First-principles data

formula; space group; method; remark; calculated Eg^dir [eV]
B5CdK3O10; #14; GGA-PBE; it relaxed far from the starting structure; 3.74